{"compound": "P21/m Ta2Se3(10-1) on Pca21 HfO2(100)", "method": "r2SCAN+rVV10", "minimum distance across the interface d_min [Å]": 2.60, "potential step due to the interface dipole [eV]": -0.493}
{"compound": "GeS(100)/AlSb(110) interface", "method": "r2SCAN+rVV10", "work of separation per unit area [J/m2]": 0.312, "minimum distance across the interface d_min [Å]": 2.32, "potential step due to the interface dipole [eV]": -0.733}
{"compound": "alumotantite (TaAlO4)", "method": "evGW0", "calculated electronic band gap [eV]": 5.8}
{"compound": "cubic TaN(100)/hexagonal BN(0001) interface, coincidence cell 2", "method": "r2SCAN+rVV10", "remark": "this method failed a lab check: work of separation", "work of separation per unit area [J/m2]": 0.511}
{"compound": "Ag(100)/SrZnO2(101) interface, coincidence cell 2", "method": "r2SCAN+rVV10", "minimum distance across the interface d_min [Å]": 2.39, "potential step due to the interface dipole [eV]": 1.06}
{"compound": "Cu2SiS3(010)/InSb(110) interface", "method": "r2SCAN+rVV10", "work of separation per unit area [J/m2]": 0.381, "minimum distance across the interface d_min [Å]": 2.60, "potential step due to the interface dipole [eV]": 0.885}
{"compound": "GdVO4(110)/RbCl(100) interface, coincidence cell 2", "method": "r2SCAN+rVV10", "work of separation per unit area [J/m2]": 0.406, "minimum distance across the interface d_min [Å]": 2.59, "potential step due to the interface dipole [eV]": 1.81}
{"compound": "Fm-3m TiN(100) on I4/mmm Cs2HgO2(001)", "method": "r2SCAN+rVV10", "remark": "this method failed a lab check: work of separation", "work of separation per unit area [J/m2]": 1.45}
{"compound": "TiO2(110) [P4_2/mnm]/InAs(110) interface", "method": "r2SCAN+rVV10", "work of separation per unit area [J/m2]": 0.251, "minimum distance across the interface d_min [Å]": 1.79, "potential step due to the interface dipole [eV]": 1.03}
{"compound": "YNi4P3", "space_group": "P4/mmm", "method": "r2SCAN", "compression modulus [GPa]": 167}
{"compound": "Mo0.75W0.25Te2 on MoTe2", "method": "r2SCAN+rVV10 with HSE06 band edges", "conduction-band offset (Mo0.75W0.25Te2 minus MoTe2) [eV]": 0.0678}
{"compound": "NaNO3(0001)/GaF3(0001) interface", "method": "r2SCAN+rVV10", "minimum distance across the interface d_min [Å]": 2.02}
{"compound": "cubic GeTe(110)/CuInS2(101) interface", "method": "r2SCAN+rVV10", "work of separation per unit area [J/m2]": 0.539, "minimum distance across the interface d_min [Å]": 2.42, "potential step due to the interface dipole [eV]": -0.630}
{"compound": "GaP(100)/cubic LaAlO3(100), coincidence cell 3", "method": "r2SCAN+rVV10 with HSE06 band edges", "valence-band offset (GaP minus LaAlO3) [eV]": 2.79, "conduction-band offset (GaP minus LaAlO3) [eV]": 0.135}
{"compound": "Na(100)/SrTe(100) interface", "method": "r2SCAN+rVV10", "remark": "this method failed a lab check: work of separation", "work of separation per unit area [J/m2]": 0.261}
{"compound": "Mg2Sn(111)/CsBr(110)", "method": "r2SCAN+rVV10 with HSE06 band edges", "valence-band offset (Mg2Sn minus CsBr) [eV]": 4.09, "conduction-band offset (Mg2Sn minus CsBr) [eV]": -1.44}
{"compound": "KNdS2(10-14)/Te(10-10) interface", "method": "r2SCAN+rVV10", "work of separation per unit area [J/m2]": 0.369, "minimum distance across the interface d_min [Å]": 3.09, "potential step due to the interface dipole [eV]": -0.620}
{"compound": "Cs2PtCl6(100)/monoclinic BiVO4(010) interface", "method": "r2SCAN+rVV10", "work of separation per unit area [J/m2]": 0.199, "minimum distance across the interface d_min [Å]": 3.08, "potential step due to the interface dipole [eV]": -0.440}
{"compound": "Fm-3m Ca(110) on R-3m CaGa2As2(11-20), fit 3", "method": "r2SCAN+rVV10", "minimum distance across the interface d_min [Å]": 2.76, "potential step due to the interface dipole [eV]": -0.741}
{"compound": "F-43m ZnSe(110) on I-42d CuAlS2(101)", "method": "r2SCAN+rVV10", "work of separation per unit area [J/m2]": 0.665, "minimum distance across the interface d_min [Å]": 2.37, "potential step due to the interface dipole [eV]": -0.601}
{"compound": "PtCoO2(01-12)/YF3(010) interface", "method": "r2SCAN+rVV10", "minimum distance across the interface d_min [Å]": 1.89, "potential step due to the interface dipole [eV]": -0.0337}
{"compound": "Cu3Al(100)/Nb(110) interface", "method": "r2SCAN+rVV10", "work of separation per unit area [J/m2]": 3.96, "minimum distance across the interface d_min [Å]": 2.71, "work function of Cu3Al minus that of Nb [eV]": 0.244}
{"compound": "In0.375Ga0.625As0.8125Sb0.1875/Al0.1875Ga0.8125As0.5Sb0.5 on GaAs0.625Sb0.375(110)", "method": "HSE06+SOC", "conduction-band offset (Al0.1875Ga0.8125As0.5Sb0.5 minus In0.375Ga0.625As0.8125Sb0.1875) [eV]": 0.535, "valence-band offset (In0.375Ga0.625As0.8125Sb0.1875 minus Al0.1875Ga0.8125As0.5Sb0.5) [eV]": -0.0711, "calculated E_g(In0.375Ga0.625As0.8125Sb0.1875) [eV]": 0.573, "calculated E_g(Al0.1875Ga0.8125As0.5Sb0.5) [eV]": 1.04}
{"compound": "Pnma GeS(001) on Pna21 CdP2(100)", "method": "r2SCAN+rVV10", "work of separation per unit area [J/m2]": 0.376, "minimum distance across the interface d_min [Å]": 2.39, "potential step due to the interface dipole [eV]": 0.332}
{"compound": "R-3m SrSn2As2(0001) on Pm-3m Ti3InN(100)", "method": "r2SCAN+rVV10", "work of separation per unit area [J/m2]": 1.09, "minimum distance across the interface d_min [Å]": 2.72, "work function of SrSn2As2 minus that of Ti3InN [eV]": 0.0955}
{"compound": "HoAs(100)/Pd(100) interface, coincidence cell 3", "method": "r2SCAN+rVV10", "work of separation per unit area [J/m2]": 3.12, "minimum distance across the interface d_min [Å]": 2.70, "work function of HoAs minus that of Pd [eV]": -1.19}
{"compound": "Nb2O5(100)/Sr3P2O8(0001)", "method": "r2SCAN+rVV10 with HSE06 band edges", "valence-band offset (Nb2O5 minus Sr3P2O8) [eV]": -2.81, "conduction-band offset (Nb2O5 minus Sr3P2O8) [eV]": -6.24}
{"compound": "Ru(10-11)/Ag2ZnSiS4(010) interface, coincidence cell 2", "method": "r2SCAN+rVV10", "minimum distance across the interface d_min [Å]": 2.38, "potential step due to the interface dipole [eV]": 0.0553}
{"compound": "Nb5Te4(110)/CaGe2O5(10-1) interface", "method": "r2SCAN+rVV10", "remark": "this method failed a lab check: work of separation", "work of separation per unit area [J/m2]": 1.20}
{"compound": "YCu2Si2", "space_group": "I4/mmm", "method": "r2SCAN+rVV10", "work of adhesion to the MgO(001) surface from r2SCAN with the rVV10 van der Waals correction [J/m2]": 0.79}
{"compound": "Ag(111)/Ti2AlN(0001) interface", "method": "r2SCAN+rVV10", "work of separation per unit area [J/m2]": 3.69, "minimum distance across the interface d_min [Å]": 2.86, "work function of Ag minus that of Ti2AlN [eV]": -0.473}
{"compound": "MnPt(110)/ThO2(110) interface", "method": "r2SCAN+rVV10", "minimum distance across the interface d_min [Å]": 2.08, "potential step due to the interface dipole [eV]": 2.44}